r²SCAN ΔSCF run on amorphous oxide of In and Ga in the atomic ratio 1:1, In atom (with a share of the trapped electrons; neighbours O at 2.09, 2.10, 2.19 and 2.21 Å; nearest metal Ga at 2.97 Å; 1.91 Å from the defect) at an O vacancy (charge 0; the missing O was bonded to 2 In and 1 Ga; nearest metals Ga at 1.7 Å, In at 1.9 Å, In at 2.0 Å, Ga at 3.7 Å and In at 3.7 Å) (remark: not checked against measurements; a learned potential made the glass; the structure isn't a minimum in HSE06) finished: core-electron binding energy shift ΔCEBE of In 3d from the In mean in the defect-free film = -0.03 eV
HSE06 ΔSCF on r²SCAN geometries run on amorphous oxide with a metal composition of In:Ga:Zn = 2:1:1, In atom (with a share of the trapped electrons; neighbours O at 2.16, 2.18, 2.19, 2.23 and 2.65 Å; nearest metal In at 2.83 Å; 5.0 Å from the defect) at interstitial H (charge -1; as a hydroxyl; nearest metals Zn at 2.3 Å, In at 2.6 Å, In at 2.7 Å, In at 3.0 Å and In at 3.0 Å) (remark: not checked against measurements; a learned potential made the glass; it may ionize in a larger cell; metals trap two of the electrons, and in HSE06 such forms are almost never as stable as charge +1; without the cell's charged background, about 0.2 eV higher per unit of positive charge) finished: core-electron binding energy shift ΔCEBE of In 3d from the In mean in the defect-free film = -0.87 eV
HSE06 ΔSCF on r²SCAN geometries run on amorphous InGaZnO4 (cooled at 270 K/ps), In atom (with a share of the trapped electrons; neighbours O at 2.17, 2.25 and 2.48 Å; nearest metal Zn at 2.65 Å; 3.49 Å from the defect) at interstitial H (charge -1; as a hydroxyl; nearest metals Ga at 2.5 Å, Zn at 2.6 Å, Zn at 2.7 Å, In at 2.7 Å and Zn at 2.8 Å) (remark: not checked against measurements; a learned potential made the glass; it may ionize in a larger cell; metals trap two of the electrons, and in HSE06 such forms are almost never as stable as charge +1; includes a lasting rearrangement of the glass; without the cell's charged background, about 0.2 eV higher per unit of positive charge) finished: core-electron binding energy shift ΔCEBE of In 3d from the In mean in the defect-free film = -0.33 eV
HSE06 ΔSCF on r²SCAN geometries run on CuAu-I ordered InGaAs2 (P-4m2), Cu on Ga's site, In and Ga in alternate (001) planes (the real alloy is mostly random), charge -2, atom: In with 4 As at 2.59 to 2.65 Å, 4.1 Å from the defect (remark: such values missed their lab check, which had only other elements; one k-point can split like atoms by about 0.3 eV) finished: change in indium 3d binding energy from its perfect-crystal value = -0.53 eV
r²SCAN ΔSCF run on amorphous In-Ga-Zn oxide (In:Ga:Zn = 1:1:2), In atom (neighbours O at 2.17, 2.24, 2.27, 2.31 and 2.37 Å; H at 1.76 Å; nearest metal In at 3.33 Å; 1.76 Å from the defect) at an O vacancy holding two H (charge 0; as two H on metals; the missing O was bonded to 2 In and 2 Zn; nearest metals Zn at 1.8 Å, In at 2.2 Å, In at 2.4 Å, Zn at 3.0 Å and Ga at 3.4 Å) (remark: not checked against measurements; a learned potential made the glass) finished: core-electron binding energy shift ΔCEBE of In 3d from the In mean in the defect-free film = 0.12 eV
HSE06 ΔSCF on r²SCAN geometries run on amorphous In-Ga-Zn oxide (In:Ga:Zn = 3:1:1), In atom (with a share of the trapped electrons; neighbours O at 2.12, 2.16, 2.33 and 2.39 Å; nearest metal Ga at 2.64 Å; 2.3 Å from the defect) at an O vacancy holding one H (charge -1; as H on metal; the missing O was bonded to 2 In and 2 Zn; nearest metals Zn at 2.0 Å, In at 2.3 Å, In at 2.4 Å, Ga at 2.5 Å and Zn at 2.6 Å) (remark: not checked against measurements; a learned potential made the glass; it may ionize in a larger cell; metals trap two of the electrons, and in HSE06 such forms are almost never as stable as charge +1; without the cell's charged background, about 0.2 eV higher per unit of positive charge) finished: core-electron binding energy shift ΔCEBE of In 3d from the In mean in the defect-free film = -0.13 eV
LAK ΔSCF on r²SCAN geometries run on amorphous oxide of In and Zn in the atomic ratio 5:1, In atom (neighbours O at 2.07, 2.09, 2.11, 2.11 and 2.23 Å; nearest metal Zn at 3.10 Å), no defects, quench #2 (remark: not checked against measurements; a learned potential made the glass) finished: core-electron binding energy shift ΔCEBE of In 3d from the In mean in the defect-free film = 0.03 eV
HSE06 ΔSCF on r²SCAN geometries run on amorphous oxide of In and Zn in the atomic ratio 2:1, In atom (neighbours O at 2.02, 2.05, 2.09 and 2.13 Å; nearest metal In at 3.22 Å; 2.42 Å from the defect) at an O vacancy (charge +2; the missing O was bonded to 3 In; nearest metals In at 2.2 Å, In at 2.4 Å, In at 2.6 Å, In at 3.2 Å and Zn at 3.3 Å) (remark: not checked against measurements; a learned potential made the glass; without the cell's charged background, about 0.2 eV higher per unit of positive charge) finished: core-electron binding energy shift ΔCEBE of In 3d from the In mean in the defect-free film = 0.46 eV
r²SCAN ΔSCF run on amorphous In-Ga oxide (In:Ga = 3:1), metal with a share of the trapped electrons at an O vacancy (charge 0) (remark: not checked against measurements; a learned potential made the glass; some sites may ionize in a larger cell; some sites aren't minima in HSE06; some sites include a lasting rearrangement of the glass) finished: In 3d XPS binding-energy shift from the element's average in the defect-free film (mean over 16 In-occupied sites) = -0.35 eV, min. ΔBE(In 3d) (16 In sites, vs. mean In BE of the defect-free film) = -0.52 eV, In 3d BE shift vs. the defect-free film's In mean (highest of 16 sites occupied by In) = -0.08 eV, 1σ width of the In 3d core-level shift (CLS) distribution for the 16 sites where that species is In = 0.12 eV, mean shift in In 3d core-electron binding energy (ΔCEBE) across the 3 sites whose first coordination shell is 3 O, measured from the In average in the defect-free film = -0.45 eV, mean shift in In 3d core-electron binding energy (ΔCEBE) across the 8 sites whose first coordination shell is 4 O, measured from the In average in the defect-free film = -0.36 eV
HSE06 ΔSCF on r²SCAN geometries run on amorphous oxide with a metal composition of In:Ga:Zn = 4:2:3, In atom (neighbours O at 2.15, 2.16, 2.16, 2.28 and 2.35 Å; H at 1.93 Å; nearest metal Ga at 3.14 Å; 1.93 Å from the defect) at an O vacancy holding two H (charge +2; as one H on metal and a hydroxyl; the missing O was bonded to 4 In; nearest metals In at 2.1 Å, In at 2.3 Å, In at 2.6 Å, In at 2.6 Å and In at 3.3 Å) (remark: not checked against measurements; a learned potential made the glass; without the cell's charged background, about 0.2 eV higher per unit of positive charge) finished: core-electron binding energy shift ΔCEBE of In 3d from the In mean in the defect-free film = 0.21 eV
r²SCAN ΔSCF run on amorphous oxide with a metal composition of In:Ga:Zn = 5:1:3, In atom (with a share of the trapped electrons; neighbours O at 2.15, 2.18, 2.18 and 2.23 Å; nearest metal Ga at 2.99 Å; 2.12 Å from the defect) at an O vacancy (charge 0; the missing O was bonded to 2 In, 1 Ga and 1 Zn; nearest metals Ga at 1.8 Å, In at 2.1 Å, In at 2.1 Å, Zn at 2.5 Å and Ga at 3.5 Å) (remark: not checked against measurements; a learned potential made the glass) finished: core-electron binding energy shift ΔCEBE of In 3d from the In mean in the defect-free film = -0.24 eV
PBEsol ΔSCF on r²SCAN geometries run on cubic In₂O₃, Te replacing O, charge +2, atom: In with 4 O at 2.05 to 2.17 Å and 1 Te at 2.60 Å, 2.6 Å from the defect (remark: such values missed their lab check, which had only other elements) finished: In 3d XPS chemical shift vs. the equivalent site in the defect-free crystal = 0.96 eV, In 3d core-level binding energy shift relative to the average over In sites in the perfect crystal = 0.97 eV